Within r²SCAN on HSE06 geometries, a missing P atom paired with Si at the Ga position (v$_{\mathrm{P}}$–Si$_{\mathrm{Ga}}$) in Ga1 P1 (charge -1, spin 1/2, about C1 symmetry, nucleus: P with 4 Ga at 2.35 to 2.39 Å, 2.39 Å from the atom with the most spin) (remark: a lower, rearranged state exists; the isotropic part lacks core polarization) is found to have an A$_{iso}$(³¹P) of 133 MHz and a b(³¹P) (A∥ = a + 2b) of 15.5 MHz.
P at the Si position paired with B at the Si position (P$_{\mathrm{Si}}$–B$_{\mathrm{Si}}$) in sinoite (Si$_2$N$_2$O) (charge -1, spin 1/2, about C1 symmetry, nucleus: P with 1 O at 1.65 Å and 3 N at 1.68 to 1.74 Å, part of the defect and with the most spin) was studied in DD-PBE0 on HSE06 geometries (remark: this charge is never the stable one; the isotropic part lacks core polarization), where its A$_{iso}$(³¹P) equals 1614 MHz and its b(³¹P) (A∥ = a + 2b) equals 125 MHz.
Within HSE, P on Si's site next to Y on Hf's site in HfSiO4 [I41/amd] (charge -1, spin 1/2, about C1 symmetry, nucleus: P with 4 O at 1.58 to 1.68 Å, part of the defect and with the most spin) (remark: this charge is never the stable one; the isotropic part lacks core polarization) is found to have an A$_{iso}$(³¹P) of 2857 MHz and a b(³¹P) (A∥ = a + 2b) of 134 MHz.
Within HSE, P at the C position paired with Mg at the Si position (P$_{\mathrm{C}}$–Mg$_{\mathrm{Si}}$) in 4H-SiC [P6$_3$mc] (4H polytype, charge +1, spin 1, on the quasi-cubic site of C and the quasi-cubic site of Si, about Cs symmetry, nucleus: P with 3 Si at 2.14 to 2.16 Å and 1 Mg at 2.36 Å, part of the defect, 3.19 Å from the atom with the most spin) (remark: the isotropic part lacks core polarization) is found to have an A$_{iso}$(³¹P) of 131 MHz and a b(³¹P) (A∥ = a + 2b) of 26.0 MHz.
P at the Si position paired with P at the Ge position (P$_{\mathrm{Si}}$–P$_{\mathrm{Ge}}$) in zincblende SiGe (an ordered alloy, charge +1, spin 1/2, about C3v symmetry, nucleus: P with 3 Ge at 2.38 Å and 1 P at 2.68 Å, part of the defect and with the most spin) was studied in r²SCAN on HSE06 geometries (remark: the isotropic part lacks core polarization), where its A$_{iso}$(³¹P) equals 1143 MHz and its b(³¹P) (A∥ = a + 2b) equals 89.6 MHz.
Ga at the P position (Ga$_{\mathrm{P}}$) in In1 P1 (charge +3, spin 1/2, about Cs symmetry, nucleus: P with 4 In at 2.54 to 2.56 Å, 7.23 Å from the atom with the most spin, mean of 2 alike) was studied in DD-PBE0 on HSE06 geometries (remark: this charge is never the stable one; the isotropic part lacks core polarization), where its A$_{iso}$(³¹P) equals 18.4 MHz and its b(³¹P) (A∥ = a + 2b) equals 6.09 MHz.
Within r²SCAN on HSE06 geometries, P at the Si position paired with F at the O position (P$_{\mathrm{Si}}$–F$_{\mathrm{O}}$) in zircon (ZrSiO$_4$) (charge +1, spin 1/2, about Cs symmetry, nucleus: P with 3 O at 1.54 Å, part of the defect and with the most spin) (remark: this charge is never the stable one; the isotropic part lacks core polarization) is found to have an A$_{iso}$(³¹P) of 2447 MHz and a b(³¹P) (A∥ = a + 2b) of 168 MHz.
Fe on Ga's site next to P on N's site in wurtzite GaN [P63mc] (charge 0, spin 5/2, about C3v symmetry, nucleus: P with 3 Ga at 2.22 Å and 1 Fe at 2.25 Å, part of the defect, 2.25 Å from the atom with the most spin) was studied in PBEsol on HSE06 geometries (remark: the isotropic part lacks core polarization; in a test radical the isotropic part was over 25% off the all-electron value), where its A$_{iso}$(³¹P) equals 62.2 MHz and its b(³¹P) (A∥ = a + 2b) equals 9.31 MHz.